First-principles data

With r²SCAN, we obtain for Sr$_{4}$SeS$_{5}$ in Cm an E$_{form}$ of -1.84 eV per atom.
Calculations on BeZn3S4 in P-43m with r²SCAN yield an E$_{form}$ of -1.04 eV per atom.